{"compound": "Cs2Ni3S4", "space_group": "P63/mmc", "system": "As substituting for S (site 1 of 2), 1 in 16", "method": "DFT (r2SCAN)", "substitution energy [eV]": 1.54}
{"compound": "Ca2Ti2S5O", "space_group": "Fmm2", "method": "DFT (r2SCAN)", "volume [Å³/atom]": 18.6}
{"compound": "Nb2CSi", "space_group": "P63/mmc", "method": "DFT (PBEsol)", "volume [Å³/atom]": 13.6}
{"compound": "PtPd8Zn2", "space_group": "C2/m", "method": "DFT (LDA)", "calculated band gap [eV]": 0.00}
{"compound": "ZrSc3N4", "space_group": "Pm-3m", "system": "C substituting for N (next to 6 Sc), 1 in 16", "method": "rVV10", "remark": "doubtful: it includes the strain energy of another functional's geometry", "substitution energy [eV]": 2.88}
{"compound": "Nb6WAl", "space_group": "Pm-3", "system": "neutral Al on the W site, 32-atom cell", "method": "hybrid DFT (HSE06)", "density of states within about 0.4 eV of the Fermi level [states/eV per atom]": 0.715}
{"compound": "VNi3", "space_group": "Pmmn", "system": "(100) face, 8.1 Å film", "method": "DFT (LDA)", "density of states within about 0.2 eV of the Fermi level [states/eV per atom]": 0.923}
{"compound": "Sc2Ru3Ni", "space_group": "R-3m", "system": "Zr substituting for Sc, 1 in 8", "method": "DFT (r2SCAN)", "substitution energy [eV]": 0.11}
{"compound": "Rb2CaZnF6", "space_group": "Fm-3m", "system": "O substituting for F, 1 in 24", "method": "SevenNet-0 (machine-learned potential)", "substitution energy [eV]": 3.73}
{"compound": "TaNbN2", "space_group": "P-62m", "system": "(10-10) face, 10.3 Å film", "method": "hybrid DFT (HSE06)", "calculated band gap [eV]": 0.00}
{"compound": "SrMgPdSi2", "space_group": "I-4m2", "method": "SevenNet-0 (machine-learned potential)", "volume [Å³/atom]": 20.3}
{"compound": "TiNi2Cu", "space_group": "P4/mmm", "system": "(110) surface, 8.6 Å film", "method": "hybrid DFT (HSE06)", "work function [eV]": 4.53}
{"compound": "Pb2SO4F2", "space_group": "C2/c", "system": "(001) face, 4.1 Å film", "method": "hybrid DFT (HSE06)", "calculated smallest direct gap [eV]": 6.016}
{"compound": "In6P2As3Sb", "space_group": "Pmm2", "method": "DFT (PBEsol)", "calculated gap between filled and empty levels [eV]": 0.000}
{"compound": "ZrMoN", "space_group": "P4/nmm", "system": "(101) face, 11.8 Å film", "method": "PET-OMAD-S (machine-learned potential)", "surface energy [J/m2]": 3.10}
{"compound": "D024 ZrPt3", "space_group": "P63/mmc", "system": "(0001) surface, 6.9 Å film", "method": "hybrid DFT (HSE06)", "work function [eV]": 5.07}